Simulation summary

1. Ba2RuN2 (I4/mmm, tetragonal), neutral Ru-site vacancy (VRu), 25-atom cell, from the pure elements: PET-OMat-S (machine-learned potential) (remark: doubtful: the cell isn't fully relaxed) ΔEf 1.25 eV
2. SbTeBr (C2/m, monoclinic), neutral Te-on-Br antisite (TeBr), 36-atom cell, from the pure elements: HSE06+D3(BJ) (remark: doubtful: it includes the strain energy of another functional's geometry) ΔEf 1.51 eV
3. BaAgIn6 (P4/mmm), neutral Ba vacancy, 32-atom cell, from the pure elements: r2SCAN+SOC (remark: doubtful) ΔEf 3.15 eV
4. Y3Ag3SnSe8 (R-3m, rhombohedral), neutral Y-on-Ag antisite (YAg), 30-atom cell, from the pure elements: PET-OMat-S+D3(BJ) (machine-learned potential) ΔEf -4.58 eV
5. MnCu2Ga (P4/mmm, tetragonal), neutral Cu-on-Mn antisite (CuMn), 32-atom cell, from the pure elements: optPBE-vdW (remark: doubtful: it includes the strain energy of another functional's geometry) ΔEf 0.13 eV
6. Ag3SbF12 (P-1, triclinic), neutral Ag-site vacancy (VAg) (2-fold site), 32-atom cell, from the pure elements: PBEsol ΔEf 2.90 eV
7. GaAlBN3 (Cc, monoclinic), neutral B-on-Al antisite (BAl), 36-atom cell, from the pure elements: r2SCAN+rVV10 (remark: doubtful: it includes the strain energy of another functional's geometry) ΔEf 1.70 eV
8. SrAg9Zn3 (C2/m, monoclinic), neutral O interstitial (O_i), 26-atom cell, from the pure elements: SevenNet-0 (machine-learned potential) ΔEf -1.45 eV
9. Sc2Co3Pt (R-3m), neutral Pt-on-Co antisite, 24-atom cell, from the pure elements: PBEsol ΔEf -0.79 eV
10. BaMg4Ge3 (P4/mmm, tetragonal), neutral Ge self-interstitial (Ge_i), 32-atom cell, from the pure elements: BEEF-vdW (remark: doubtful: it includes the strain energy of another functional's geometry) ΔEf 1.15 eV
11. SnBr2 (P63/m, hexagonal), neutral Br self-interstitial (Br_i), 36-atom cell, Sn-rich: r2SCAN (remark: doubtful: it includes the strain energy of another functional's geometry) ΔEf 2.46 eV
12. V5W11 (P4/mmm, tetragonal), neutral W-on-vanadium antisite (W_V) (site 2 of 3), 32-atom cell, W-rich: HSE06 (remark: doubtful: it includes the strain energy of another functional's geometry) ΔEf -0.24 eV
13. Ta2WCN2 (P3m1, trigonal), neutral N-site vacancy (VN) (next to 3 Ta and 3 W), 24-atom cell, from the pure elements: HSE06 (remark: doubtful: it includes the strain energy of another functional's geometry) ΔEf 4.67 eV
14. ScVCr2O6 (R3, rhombohedral), neutral Cr-on-Sc antisite (Cr_Sc), 40-atom cell, from the pure elements: PBEsol ΔEf 3.73 eV
15. La2ScPt3Si4 (P-4m2, tetragonal), neutral Pt self-interstitial (Pt_i), 30-atom cell, from the pure elements: r2SCAN ΔEf 0.87 eV
16. La2Ir4AlSn3 (P-4m2), neutral Sn vacancy (5-fold site), 30-atom cell, from the pure elements: vdW-DF-C09 (remark: doubtful: it includes the strain energy of another functional's geometry) ΔEf 2.93 eV
17. MgTiPt6 (P4/mmm, tetragonal), neutral Ti-site vacancy (VTi), 32-atom cell, from the pure elements: r2SCAN+SOC (remark: doubtful: it includes the strain energy of another functional's geometry) ΔEf 4.73 eV
18. CaAlF6 (Fm-3m), neutral Ca-on-Al antisite, 32-atom cell, from the pure elements: r2SCAN (remark: doubtful) ΔEf 7.64 eV
19. Ba3CaIr2O9 (P-3m1, trigonal), neutral O-site vacancy (VO) (next to 1 Ir), 30-atom cell, from the pure elements: HSE06 (remark: doubtful: it includes the strain energy of another functional's geometry) ΔEf 2.69 eV
20. ordered Ga0.75Al0.25Se (P63mc, hexagonal), neutral Ga-site vacancy (VGa) (site 2 of 3), 48-atom cell, from the pure elements: rVV10 ΔEf 2.56 eV
21. Sr4GeSeI2 (P2/m, monoclinic), neutral I-site vacancy (VI) (site 2 of 2), 32-atom cell, from the pure elements: PBEsol ΔEf 3.70 eV
22. Hf5Zn3 (P4/mmm, tetragonal), neutral Hf-site vacancy (VHf) (14-fold site), 32-atom cell, Hf-rich: r2SCAN ΔEf 1.98 eV
23. Mg3Y3PdAuCu (P3, trigonal), neutral Au self-interstitial (Au_i), 27-atom cell, from the pure elements: PBEsol ΔEf 0.07 eV
24. NbTi2Mo2S10 (Cm, monoclinic), neutral S-site vacancy (VS) (site 4 of 10), 30-atom cell, from the pure elements: HSE06+D3(BJ) (remark: doubtful: it includes the strain energy of another functional's geometry) ΔEf 2.60 eV
25. Sr2AgAuO4 (C2/m, monoclinic), neutral O self-interstitial (O_i), 24-atom cell, from the pure elements: HSE06 (remark: doubtful: it includes the strain energy of another functional's geometry) ΔEf 1.95 eV
26. ordered Sn0.25Si0.75 (C2/m, monoclinic), neutral Sn-site vacancy (VSn), 32-atom cell, Si-rich: r2SCAN ΔEf 1.53 eV
27. La2Ir4GaAs3 (P-4m2, tetragonal), neutral As-site vacancy (VAs) (5-fold site), 30-atom cell, from the pure elements: r2SCAN+SOC (remark: doubtful: it includes the strain energy of another functional's geometry) ΔEf 3.02 eV
28. LaRu2In2B (P4/mmm, tetragonal), neutral Ru-site vacancy (VRu), 24-atom cell, from the pure elements: r2SCAN+D3(BJ)+SOC (remark: doubtful: it includes the strain energy of another functional's geometry) ΔEf 1.92 eV
29. AgCuHgSnTe4 (I-4, tetragonal), neutral Sn-site vacancy (VSn), 32-atom cell, from the pure elements: r2SCAN ΔEf 2.31 eV
30. GaAl5P3As3 (Pmm2), neutral P-on-Al antisite (site 5 of 5), 24-atom cell, from the pure elements: SCAN (remark: doubtful: it includes the strain energy of another functional's geometry) ΔEf 3.11 eV
31. Rh4Cu5 (I4/mmm, tetragonal), neutral Cu-site vacancy (VCu) (next to 4 Cu and 8 Rh), 27-atom cell, Rh-rich: r2SCAN ΔEf 1.45 eV
32. YPtAu2 (I-4m2), neutral Pt vacancy, 36-atom cell, from the pure elements: r2SCAN+SOC (remark: doubtful: it includes the strain energy of another functional's geometry) ΔEf 1.27 eV